Task: estimate the DFT-LDA result for a neutral vacant sodium site (VNa) in Na3Ca3AlSb4 (space group P63mc, no. 186) (44-site supercell) (remark: doubtful).
Answer: net spin magnetization integrated over the cell 0.000 μ_B and maximum atom-resolved spin moment 0.000 μ_B